Relaxed structures from a DFT study of these cases:
- an O vacancy with added 2 H near the interface of amorphous ZrO2 on amorphous Al2O3
- an O vacancy near the interface of amorphous ZrO2 on amorphous Al2O3

They can include metastable forms and reference structures, such as a clean host or a free molecule. Learned potentials proposed many of the starting structures, and made any amorphous part.

A periodic cell (Al52H2O157Zr40, charge +1, net moment 1 μB), relaxed in HSE06:
251
Lattice="11 0 0 0 11 0 0 0 23.5601" pbc="T T T"
Al 3.272 7.138 0.102
O 0.694 4.511 0.158
Zr 0.01 6.555 0.186
Zr 4.609 2.223 0.42
Zr 1.087 9.464 0.38
O 9.592 3.084 0.53
O 7.077 7.243 0.521
O 2.281 0.142 0.588
O 3.731 5.411 0.558
Zr 8.112 1.778 0.815
O 10.055 8.276 1.047
Zr 8.005 8.913 1.042
Zr 4.455 9.977 1.077
O 1.629 7.567 1.289
O 8.567 10.927 1.406
O 4.35 7.761 1.453
O 7.41 4.979 1.596
O 0.843 1.946 1.674
O 6.289 9.807 1.758
Zr 5.337 5.762 1.888
O 4.325 1.032 1.987
O 4.98 3.628 2.004
O 10.196 5.842 2.107
Zr 10.995 3.806 2.161
O 0.701 9.844 2.365
O 6.948 1.583 2.58
O 3.281 9.832 2.74
Zr 2.049 0.575 2.758
Zr 10.611 8.108 3.044
O 1.601 4.325 3.076
O 8.47 8.936 3.101
Zr 2.97 7.896 3.288
Zr 8.297 5.345 3.377
O 3.919 6.103 3.368
O 6.64 6.686 3.376
Zr 7.429 10.763 3.449
Zr 5.181 2.319 3.565
O 9.49 3.606 3.569
O 1.207 7.158 3.916
O 3.287 1.544 4.108
O 9.071 0.742 4.169
O 6.966 3.915 4.189
O 9.384 6.97 4.373
O 6.034 9.559 4.447
O 0.969 0.725 4.465
Zr 2.725 4.891 4.588
O 4.445 3.826 4.691
Zr 7.452 7.939 4.853
Zr 8.352 2.499 4.993
O 10.849 8.984 4.965
O 6.494 1.439 5.137
O 3.46 8.294 5.241
Zr 10.383 10.848 5.508
O 1.815 3.348 5.639
O 8.427 9.715 5.616
O 7.536 5.981 5.678
Zr 5.891 4.692 5.94
Zr 2.335 1.375 5.955
Zr 10.94 7.141 6
O 1.621 5.885 6.05
Zr 4.803 9.466 6.141
O 4.152 0.422 6.311
O 10.012 1.944 6.275
O 10.216 5.18 6.27
O 4.196 5.834 6.327
O 6.517 8.325 6.641
O 7.73 3.488 6.667
O 1.281 10.859 6.769
O 4.901 3.268 7.191
Zr 0.734 4.114 7.161
Zr 2.966 6.917 7.448
O 1.131 8.082 7.382
Zr 5.753 1.425 7.461
Zr 8.515 5.271 7.497
O 9.405 7.308 7.636
Zr 7.818 9.719 7.555
O 9.913 10.456 7.566
O 7.782 0.826 7.685
O 1.567 2.317 7.913
O 6.445 5.318 7.925
O 5.833 10.354 7.907
O 3.776 8.736 7.955
Zr 9.573 1.613 8.256
O 10.027 3.738 8.403
O 1.553 5.514 8.421
Zr 0.728 9.845 8.409
O 4.029 1.002 8.929
Zr 5.116 4.29 8.987
O 6.181 2.475 9.208
O 4 6.143 9.276
O 10.998 0.713 9.523
O 8.598 5.584 9.527
O 8.371 9.254 9.473
Zr 4.338 10.017 9.534
O 3.262 3.615 9.698
Zr 2.269 1.767 9.758
O 2.185 10.397 9.775
Zr 9.449 7.441 9.878
O 0.108 8.655 10.01
O 8.982 2.191 10.128
O 5.735 8.484 10.225
Zr 2.153 5.303 10.285
O 0.854 3.736 10.607
Zr 9.626 4.086 10.583
O 5.864 10.978 10.656
O 2.254 7.261 10.768
O 5.573 4.092 11.042
Zr 5.586 1.908 11.051
O 10.575 6.071 11.083
Zr 4.374 7.256 11.148
Zr 7.272 9.605 11.17
O 3.651 9.191 11.418
Zr 10.2 0.912 11.466
O 3.693 1.633 11.458
Zr 1.561 9.05 11.539
O 8.373 7.795 11.558
O 1.299 1.479 11.747
O 8.253 0.326 11.925
O 8.268 4.475 12.115
O 10.216 2.813 12.262
Al 0.918 3.248 12.345
Al 6.565 4.781 12.251
O 6.053 6.498 12.341
O 10.959 10.156 12.28
H 3.267 6.074 12.591
Al 10.714 6.315 12.833
Al 2.729 1.262 12.918
O 6.464 2.115 12.885
Al 7.521 7.343 13.115
O 0.941 7.596 13.131
O 6.97 9.096 13.149
O 0.784 4.907 13.187
O 2.114 10.503 13.423
Al 8.117 1.341 13.486
O 2.231 2.953 13.538
O 9.075 6.316 13.683
O 4.234 0.689 13.833
O 9.841 0.788 13.832
H 4.962 5.896 13.769
Al 2.404 6.853 13.837
O 6.645 4.57 14.032
Al 8.439 4.56 14.129
Al 0.318 10.698 14.058
O 3.477 8.223 14.257
Al 5.642 1.544 14.37
O 8.647 2.828 14.437
Al 3.578 10.078 14.462
O 7.032 0.468 14.681
O 4.593 5.848 14.67
Al 1.56 4.127 14.838
Al 6.876 9.696 14.816
O 6.771 7.361 14.92
O 0.865 1.225 15.079
Al 10.229 2.146 15.071
Al 4.91 7.641 15.239
O 2.059 5.861 15.281
O 10.834 3.886 15.433
Al 5.573 4.531 15.407
O 5.193 9.514 15.402
O 10.816 9.675 15.412
O 5.279 2.77 15.617
O 8.23 9.198 15.835
O 8.415 5.21 15.968
O 3.101 10.853 15.989
Al 8.201 7.332 16.094
Al 2.176 1.37 16.239
O 2.386 3.216 16.18
O 9.977 7.095 16.375
O 9.638 1.248 16.491
Al 10.236 5.206 16.605
Al 9.323 10.444 16.552
Al 0.046 8.478 16.699
O 4.323 7.301 16.853
Al 2.271 6.265 17.042
O 5.875 4.888 17.115
Al 4.308 10.349 17.255
Al 5.528 2.38 17.409
O 1.619 7.933 17.359
O 0.71 5.513 17.535
O 5.339 0.707 17.611
O 7.26 2.863 17.569
Al 7.676 4.682 17.552
O 7.355 7.135 17.674
O 8.025 0.003 17.809
Al 8.532 1.677 17.763
O 10.344 9.714 17.825
O 2.471 1.556 17.946
Al 2.522 3.393 17.985
Al 5.613 7.6 18.012
O 9.561 4.39 18.105
O 3.185 5.171 18.105
O 5.507 9.321 18.161
O 2.932 10.085 18.419
O 4.398 3.16 18.601
Al 4.892 4.966 18.677
Al 2.1 8.666 18.911
Al 6.828 10.281 18.854
O 1.131 3.554 19.133
Al 0.127 5.062 19.226
O 9.127 2.064 19.344
O 7.608 5.122 19.289
O 5.296 6.578 19.374
Al 10.66 10.387 19.438
Al 2.634 0.521 19.475
Al 7.993 6.969 19.471
O 0.814 0.653 19.747
O 9.724 6.857 19.67
O 7.605 8.861 19.657
Al 8.791 3.835 19.806
O 0.646 8.995 19.862
O 1.11 6.247 20.177
O 3.022 7.926 20.185
O 6.661 0.422 20.283
Al 0.94 2.33 20.4
O 2.698 2.019 20.48
O 5.302 4.435 20.474
Al 3.931 3.22 20.62
Al 10.988 7.551 20.624
O 9.411 10.783 20.582
Al 8.226 1.27 20.719
O 10.24 4.23 20.75
O 3.698 10.642 20.773
Al 2.671 6.316 21.035
O 7.79 3.029 21.053
Al 5.698 6.09 21.195
O 7.237 6.986 21.175
O 2.943 4.534 21.368
Al 7.209 8.727 21.37
Al 3.926 8.884 21.406
Al 5.232 0.276 21.453
O 5.02 2.225 21.623
O 5.621 9.373 21.683
Al 6.346 3.457 21.862
O 4.294 6.955 21.951
O 0.411 2.412 22.115
O 0.045 8.056 22.326
Al 9.484 10.629 22.334
O 8.428 1.016 22.494
Al 10.313 3.851 22.573
O 6.371 5.071 22.593
O 8.35 9.3 22.588
O 1.924 6.353 22.688
O 9.389 5.497 22.955
Al 2.462 4.548 23.137
O 3.089 8.927 23.069
O 0.027 10.947 23.073
O 5.047 0.328 23.233
Al 1.236 1.534 23.502
O 6.548 2.687 23.515
O 2.738 2.774 23.45
Al 7.723 5.705 23.531

A periodic cell (Al52H2O157Zr40), relaxed in HSE06:
251
Lattice="11 0 0 0 11 0 0 0 23.5601" pbc="T T T"
Al 3.281 7.133 0.104
O 0.704 4.507 0.153
Zr 0.025 6.552 0.182
Zr 4.62 2.211 0.409
Zr 1.106 9.459 0.381
O 9.603 3.085 0.53
O 7.103 7.264 0.497
O 2.296 0.138 0.589
O 3.737 5.402 0.559
Zr 8.127 1.773 0.815
O 10.079 8.269 1.055
Zr 8.031 8.921 1.063
Zr 4.475 9.967 1.078
O 1.656 7.564 1.275
O 4.372 7.75 1.45
O 8.594 10.925 1.403
O 7.425 4.988 1.587
O 0.853 1.937 1.676
O 6.306 9.809 1.769
Zr 5.346 5.741 1.878
O 4.339 1.021 1.981
O 4.995 3.612 1.994
O 10.219 5.838 2.107
Zr 0.012 3.804 2.157
O 0.716 9.838 2.365
O 6.962 1.571 2.563
O 3.298 9.82 2.737
Zr 2.06 0.562 2.759
O 1.616 4.31 3.079
Zr 10.633 8.093 3.052
O 8.487 8.935 3.114
Zr 2.998 7.88 3.286
Zr 8.306 5.334 3.378
O 3.937 6.078 3.358
O 6.656 6.677 3.369
Zr 7.437 10.764 3.475
Zr 5.196 2.295 3.555
O 9.507 3.595 3.562
O 1.235 7.158 3.885
O 3.299 1.523 4.104
O 9.101 0.725 4.168
O 6.983 3.894 4.18
O 9.396 6.953 4.37
O 6.047 9.529 4.449
O 0.987 0.697 4.478
Zr 2.75 4.868 4.593
O 4.468 3.796 4.679
Zr 7.466 7.924 4.854
Zr 8.379 2.483 4.989
O 10.861 8.959 4.979
O 6.535 1.386 5.087
O 3.476 8.265 5.243
Zr 10.398 10.823 5.525
O 1.849 3.318 5.643
O 8.436 9.706 5.62
O 7.546 5.961 5.67
Zr 5.907 4.665 5.933
Zr 2.349 1.338 5.963
O 1.613 5.87 6.017
Zr 10.926 7.122 6.029
Zr 4.819 9.437 6.149
O 4.176 0.389 6.28
O 10.03 1.93 6.278
O 10.208 5.152 6.258
O 4.198 5.802 6.279
O 6.538 8.3 6.646
O 7.744 3.465 6.654
O 1.297 10.82 6.783
Zr 0.721 4.075 7.137
O 4.926 3.232 7.172
Zr 2.975 6.892 7.418
O 1.138 8.054 7.397
Zr 5.755 1.385 7.474
Zr 8.521 5.25 7.509
O 9.419 7.284 7.626
Zr 7.833 9.699 7.566
O 9.926 10.429 7.573
O 7.797 0.805 7.685
O 1.519 2.273 7.904
O 6.454 5.279 7.917
O 3.783 8.714 7.943
O 5.844 10.322 7.91
Zr 9.588 1.601 8.268
O 10.013 3.73 8.403
O 1.559 5.466 8.369
Zr 0.74 9.814 8.439
O 3.997 0.945 8.869
Zr 5.117 4.246 8.986
O 6.162 2.405 9.204
O 4.019 6.12 9.179
O 10.992 0.676 9.534
O 8.601 5.585 9.54
O 8.371 9.237 9.484
Zr 4.327 9.983 9.543
O 3.254 3.563 9.609
Zr 2.273 1.715 9.737
O 2.194 10.376 9.783
Zr 9.45 7.428 9.931
O 0.12 8.622 10.042
O 8.983 2.178 10.13
Zr 2.142 5.241 10.242
O 5.736 8.479 10.211
O 0.836 3.728 10.608
Zr 9.597 4.077 10.626
O 2.263 7.186 10.697
O 5.836 10.957 10.66
O 5.671 4.038 10.998
Zr 5.626 1.894 11.091
O 10.561 6.061 11.133
Zr 4.399 7.185 11.089
Zr 7.261 9.6 11.188
O 3.714 1.639 11.435
H 3.715 5.325 11.399
O 3.631 9.101 11.425
Zr 10.204 0.883 11.481
O 8.417 7.843 11.602
Zr 1.56 8.94 11.612
O 1.313 1.47 11.724
O 8.233 0.334 11.925
O 8.243 4.462 12.137
O 6.131 6.543 12.206
O 10.217 2.786 12.264
Al 0.925 3.218 12.347
Al 6.527 4.822 12.266
O 10.975 10.135 12.298
H 3.416 6.552 12.647
Al 2.751 1.255 12.903
O 6.471 2.137 12.915
Al 10.772 6.291 12.889
Al 7.508 7.347 13.13
O 0.792 4.847 13.194
O 1.054 7.534 13.158
O 6.948 9.112 13.165
O 2.117 10.539 13.436
Al 8.111 1.357 13.498
O 2.222 2.909 13.558
O 9.093 6.312 13.696
O 4.26 0.694 13.822
O 9.838 0.793 13.828
O 6.598 4.661 14.04
Al 2.615 6.83 14.005
Al 8.388 4.582 14.148
Al 0.328 10.717 14.078
Al 5.635 1.583 14.406
O 8.633 2.849 14.439
O 3.439 8.335 14.413
Al 3.572 10.123 14.505
O 7.033 0.494 14.697
Al 1.524 4.122 14.845
O 4.351 5.951 14.754
Al 6.86 9.721 14.837
O 6.762 7.363 14.928
O 0.83 1.236 15.122
Al 10.207 2.158 15.085
Al 5.393 4.687 15.323
O 1.892 5.871 15.333
Al 4.887 7.612 15.28
O 10.808 9.681 15.413
O 10.81 3.881 15.463
O 5.21 9.569 15.486
O 5.219 2.875 15.557
O 8.226 9.208 15.836
O 8.402 5.234 15.98
O 3.083 10.899 16.004
Al 8.188 7.339 16.102
O 2.362 3.243 16.201
Al 2.163 1.396 16.257
O 9.963 7.106 16.394
O 9.586 1.25 16.484
Al 10.209 5.205 16.623
Al 9.316 10.448 16.552
Al 0.038 8.484 16.696
O 4.355 7.429 16.945
O 5.832 4.9 17.09
Al 2.18 6.253 17.068
Al 4.372 10.361 17.209
Al 5.479 2.479 17.334
O 1.599 7.936 17.37
O 5.279 0.811 17.47
O 7.227 2.876 17.55
Al 7.626 4.677 17.525
O 0.653 5.514 17.594
O 7.363 7.176 17.703
Al 8.479 1.675 17.755
O 10.343 9.726 17.826
O 8.023 10.989 17.833
O 2.428 1.583 17.968
Al 2.496 3.416 18.004
O 9.53 4.366 18.107
O 3.152 5.215 18.121
Al 5.641 7.681 18.071
O 5.559 9.408 18.249
O 2.976 10.094 18.405
O 4.364 3.206 18.603
Al 4.872 5.021 18.653
Al 2.136 8.68 18.894
Al 6.931 10.237 18.945
O 1.123 3.569 19.175
O 9.099 2.058 19.33
Al 0.091 5.071 19.271
O 7.59 5.123 19.271
O 5.314 6.607 19.402
Al 10.678 10.389 19.435
Al 2.659 0.521 19.46
Al 8.012 6.939 19.483
O 9.746 6.817 19.687
O 7.674 8.822 19.727
O 0.836 0.64 19.77
Al 8.773 3.829 19.781
O 0.664 8.991 19.847
O 1.114 6.236 20.207
O 3.026 7.926 20.189
O 6.687 0.418 20.307
Al 0.973 2.316 20.409
O 2.725 2.009 20.486
O 5.319 4.441 20.47
Al 3.952 3.224 20.59
Al 0.01 7.556 20.622
O 9.428 10.788 20.581
Al 8.241 1.282 20.728
O 10.205 4.23 20.759
O 3.716 10.633 20.777
Al 2.682 6.313 21.034
O 7.792 3.034 21.057
Al 5.701 6.081 21.201
O 7.264 6.941 21.207
O 2.963 4.529 21.366
Al 7.232 8.678 21.43
Al 3.942 8.878 21.405
Al 5.248 0.268 21.452
O 5.029 2.223 21.617
O 5.645 9.352 21.687
Al 6.347 3.458 21.862
O 4.302 6.952 21.957
O 0.423 2.414 22.115
O 0.061 8.063 22.325
Al 9.506 10.63 22.332
O 8.456 1.02 22.496
Al 10.314 3.85 22.569
O 6.354 5.063 22.618
O 8.38 9.3 22.606
O 1.937 6.345 22.689
O 9.401 5.502 22.961
Al 2.473 4.541 23.13
O 3.108 8.925 23.072
O 0.048 10.948 23.072
O 5.065 0.317 23.23
Al 1.245 1.529 23.503
O 6.559 2.673 23.51
O 2.747 2.768 23.453
Al 7.729 5.718 23.516

A periodic cell (Al52H2O157Zr40), relaxed in HSE06:
251
Lattice="11 0 0 0 11 0 0 0 23.5601" pbc="T T T"
Al 3.299 7.117 0.09
O 0.717 4.487 0.161
Zr 0.039 6.533 0.199
Zr 4.632 2.199 0.412
Zr 1.113 9.438 0.385
O 9.609 3.072 0.524
O 3.764 5.38 0.529
O 7.15 7.254 0.476
O 2.295 0.122 0.586
Zr 8.135 1.762 0.807
O 10.122 8.264 1.074
Zr 8.06 8.905 1.065
Zr 4.505 9.953 1.065
O 1.708 7.544 1.281
O 4.403 7.738 1.42
O 8.624 10.922 1.407
O 7.433 4.98 1.597
O 0.855 1.925 1.674
O 6.338 9.799 1.738
Zr 5.346 5.72 1.87
O 4.36 1.004 1.973
O 5.001 3.595 1.996
O 10.241 5.843 2.121
Zr 0.009 3.791 2.175
O 0.745 9.808 2.381
O 6.967 1.57 2.54
Zr 2.053 0.537 2.75
O 3.322 9.804 2.714
O 1.605 4.299 3.088
Zr 10.65 8.063 3.09
O 8.504 8.929 3.118
Zr 3.01 7.863 3.234
O 3.903 6.053 3.282
Zr 8.29 5.338 3.405
O 6.651 6.695 3.358
Zr 7.485 10.784 3.462
Zr 5.2 2.276 3.555
O 9.493 3.605 3.577
O 1.284 7.142 3.906
O 3.289 1.49 4.085
O 9.121 0.771 4.165
O 6.963 3.914 4.199
O 9.391 6.953 4.391
O 6.052 9.577 4.407
O 0.968 0.715 4.457
Zr 2.741 4.867 4.617
O 4.429 3.74 4.689
Zr 7.443 7.944 4.848
Zr 8.371 2.507 5.025
O 10.845 8.948 5
O 6.558 1.391 5.067
O 3.498 8.381 5.244
Zr 10.398 10.838 5.522
O 8.42 9.761 5.6
O 1.821 3.352 5.684
O 7.522 5.989 5.674
Zr 2.326 1.402 5.935
Zr 5.841 4.711 5.926
O 4.237 5.942 5.924
O 1.594 5.859 6.117
Zr 10.854 7.117 6.112
Zr 4.865 9.622 6.112
O 4.174 0.551 6.324
O 10.008 1.945 6.31
O 10.133 5.132 6.251
O 6.519 8.385 6.628
O 7.66 3.476 6.692
O 1.279 10.894 6.779
Zr 3.036 7.148 7.06
O 4.88 3.382 7.241
Zr 0.637 4.109 7.205
O 1.148 8.132 7.351
Zr 5.757 1.545 7.546
Zr 8.464 5.249 7.53
O 9.406 7.305 7.619
Zr 7.825 9.762 7.556
O 9.916 10.438 7.567
O 7.792 0.862 7.753
O 6.414 5.418 7.931
O 3.827 8.859 7.889
O 5.848 10.425 7.878
O 1.499 2.335 7.99
Zr 9.579 1.608 8.316
O 9.913 3.704 8.418
Zr 0.753 9.873 8.435
O 3.566 5.885 8.496
O 0.919 5.534 8.582
O 4.079 1.059 8.952
Zr 5.102 4.455 9.093
O 6.193 2.587 9.223
O 8.345 9.209 9.459
Zr 4.338 10.048 9.539
O 10.941 0.637 9.571
O 8.629 5.617 9.562
O 2.221 10.453 9.738
Zr 2.326 1.84 9.785
O 3.287 3.671 9.753
Zr 9.51 7.442 9.932
Zr 2.2 5.458 10.032
O 0.188 8.633 10.034
O 9.027 2.209 10.209
O 5.665 8.497 10.354
O 5.944 0.004 10.575
Zr 9.686 4.136 10.636
H 4.361 5.862 10.617
O 0.938 3.855 10.657
O 2.53 7.356 10.755
Zr 5.648 1.94 11.069
O 5.685 4.042 11.109
O 10.574 6.124 11.194
Zr 7.331 9.654 11.191
Zr 10.234 0.955 11.508
O 3.758 1.661 11.484
O 3.639 9.439 11.524
Zr 4.468 7.54 11.628
O 8.493 7.904 11.615
Zr 1.584 9.059 11.619
O 1.353 1.501 11.718
O 8.279 0.324 11.954
O 8.306 4.505 12.17
O 10.299 2.85 12.288
Al 6.584 4.855 12.306
O 6.224 6.582 12.33
O 10.977 10.154 12.309
Al 1.003 3.312 12.351
H 3.274 5.93 12.511
Al 2.766 1.264 12.915
O 6.495 2.08 12.919
Al 10.824 6.333 12.931
Al 7.632 7.381 13.143
O 1.159 7.536 13.146
O 6.945 9.112 13.156
O 0.808 4.884 13.29
O 2.116 10.496 13.441
Al 8.12 1.339 13.526
O 2.252 2.92 13.578
O 9.147 6.359 13.742
O 4.253 0.676 13.846
O 9.857 0.798 13.839
Al 2.66 6.608 13.898
O 3.722 8.154 13.912
O 6.652 4.62 14.067
Al 8.441 4.572 14.146
Al 0.332 10.703 14.088
Al 5.647 1.547 14.4
Al 3.626 10.054 14.409
O 8.661 2.834 14.451
O 7.04 0.461 14.722
O 4.395 5.862 14.696
Al 6.863 9.689 14.839
Al 1.544 4.086 14.888
O 6.814 7.347 14.925
O 0.859 1.206 15.116
Al 10.234 2.143 15.094
Al 4.968 7.515 15.174
Al 5.429 4.617 15.319
O 1.963 5.84 15.352
O 5.174 9.484 15.399
O 10.814 9.654 15.412
O 10.837 3.848 15.504
O 5.236 2.829 15.557
O 8.239 9.185 15.83
O 8.441 5.216 15.986
O 3.054 10.752 15.954
Al 8.226 7.308 16.102
Al 2.201 1.315 16.242
O 2.396 3.178 16.205
O 9.995 7.087 16.414
O 9.613 1.223 16.487
Al 10.236 5.184 16.641
Al 9.325 10.424 16.552
Al 0.06 8.468 16.704
O 4.351 7.401 16.831
O 5.855 4.887 17.074
Al 2.222 6.231 17.077
Al 4.343 10.289 17.181
Al 5.492 2.411 17.324
O 5.261 0.743 17.393
O 1.623 7.914 17.371
O 7.235 2.841 17.538
Al 7.642 4.647 17.515
O 0.687 5.492 17.598
O 7.372 7.153 17.685
Al 8.497 1.651 17.75
O 10.357 9.71 17.826
O 8.022 10.969 17.818
O 2.468 1.518 17.951
Al 2.527 3.359 17.998
Al 5.63 7.624 17.999
O 9.555 4.345 18.117
O 3.182 5.17 18.118
O 5.567 9.354 18.188
O 2.981 10.052 18.406
O 4.397 3.155 18.59
Al 4.901 4.972 18.649
Al 2.127 8.651 18.908
Al 6.922 10.203 18.916
O 1.144 3.524 19.159
O 9.11 2.038 19.324
Al 0.12 5.029 19.266
O 7.596 5.098 19.256
O 5.311 6.582 19.357
Al 10.685 10.366 19.44
Al 2.675 0.485 19.46
Al 8.011 6.928 19.465
O 9.742 6.804 19.689
O 7.683 8.815 19.712
O 0.853 0.61 19.767
Al 8.787 3.812 19.78
O 0.659 8.962 19.856
O 1.119 6.211 20.204
O 3.031 7.901 20.188
O 6.683 0.399 20.273
Al 0.987 2.286 20.409
O 2.74 1.984 20.471
O 5.32 4.426 20.46
Al 3.961 3.202 20.596
Al 0.006 7.523 20.632
O 9.435 10.776 20.578
Al 8.24 1.259 20.714
O 10.225 4.204 20.756
O 3.732 10.61 20.765
O 7.797 3.014 21.042
Al 2.688 6.288 21.032
Al 5.711 6.066 21.183
O 7.261 6.932 21.176
Al 5.259 0.251 21.442
O 2.965 4.504 21.361
Al 7.247 8.665 21.419
Al 3.955 8.856 21.399
O 5.045 2.207 21.607
O 5.658 9.338 21.678
Al 6.361 3.443 21.859
O 4.315 6.933 21.941
O 0.438 2.393 22.113
O 0.071 8.034 22.334
Al 9.511 10.62 22.33
O 8.446 1 22.485
Al 10.334 3.835 22.572
O 6.383 5.054 22.599
O 8.397 9.282 22.599
O 1.948 6.324 22.687
O 9.422 5.486 22.963
Al 2.482 4.52 23.129
O 3.117 8.908 23.057
O 0.053 10.926 23.071
O 5.072 0.308 23.216
O 2.757 2.748 23.448
Al 1.253 1.514 23.507
O 6.567 2.669 23.504
Al 7.749 5.693 23.525
